First-principles data

As measured, undoped SrHfO3 (cubic perovskite, Pm-3m) has a band gap of 6.1 eV. According to HSE06 hybrid DFT, Er substituting for Sr (8-fold site) in SrHfO3 in Cmcm (1 in 8) (remark: doubtful) has a calculated widest gap near the Fermi level of 1.008 eV, a calculated gap between filled and empty levels of 0.000 eV, a net spin moment of the cell of 2.232 μB and a largest spin moment on one atom of 2.106 μB.